Computed values

tetragonal CdRb2F4 (No. 139), -0.8% equibiaxial strain in (001)
functional: r2SCAN
remark: without LO-TO splitting
highest optical phonon frequency at Γ: 452 cm-1

monoclinic Pb4SiGe5 (No. 8)
functional: PBEsol
bulk modulus: 45 GPa

trigonal Ge2SSe2Te (No. 156), same cell size and shape as Zr2SSe2Te
functional: r²SCAN+rVV10
minimum optical phonon frequency ω_min at the Γ point (imaginary modes negative): 17.93 cm-1

NbTa2W3 (P-3m1)
functional: LDA
N(E) within ~0.2 eV of E_F: 0.743 states/eV per atom

monoclinic Zn2Mg4S4TeSe (No. 8), shear strain of +1.5% between the [001] and [010] directions
functional: HSE06
avg. NN distance r_NN: 2.428 angstrom
distance from selenium to the closest atom in its first coordination shell: 2.479 angstrom
distance from Se to its farthest first-shell neighbor: 2.595 angstrom

MoP2 (C2/m), at 3 GPa
functional: HSE06
remark: without LO-TO splitting
highest optical phonon frequency at Γ: 524 cm-1

A15 IrNb3, -0.5% equibiaxial strain in (001)
functional: MACE-MPA-0 (machine-learned potential)
minimum optical phonon frequency ω_min at the Γ point (imaginary modes negative): 69.02 cm-1

tetragonal Mo5W3 (No. 115), same cell size and shape as Ta3Mo5
functional: r2SCAN
calculated E_gap: 0.0 eV

monoclinic YAcRb2Te4 (No. 10)
functional: r2SCAN
average distance between Te and its 6 nearest neighbours: 3.468 angstrom

tetragonal BiCa4S2I (No. 139)
functional: PBEsol
average volume per atom: 28 Å³ per atom

monoclinic Pb3CdSSeTe2 (No. 8)
functional: vdW-DF2
remark: doubtful
effective mass of electrons: 0.33 m_0

Ba2OsBiO6 (R-3), at 1.5 GPa
functional: SevenNet-l3i5+D3(BJ) (machine-learned potential)
remark: not the ground state
average volume per atom: 15 Å³ per atom